First-principles data

monoclinic Li₄MnV₃(PO₄)₄ [Pm, No. 6] was studied in r2SCAN+U, where its energy above the convex hull equals 10 meV/atom and its calculated density equals 3.47 g/cm^3.